Computed values

According to r2SCAN, Ta3MoB8 (Fmmm) has a net magnetic moment μ of 0.00 μB per atom. At the r2SCAN level, copper(II) arsenate (Cu₃(AsO₄)₂) (P-1, No. 2) shows a net magnetic moment μ of 0.00 μB per atom. At the r2SCAN level, DyCu3S3 (R-3) (remark: 4f moments left out) shows a net magnetic moment μ of 0.00 μB per atom. According to r2SCAN+rVV10, PbMgGe2O6 (P-3) has a net magnetic moment μ of 0.00 μB per atom.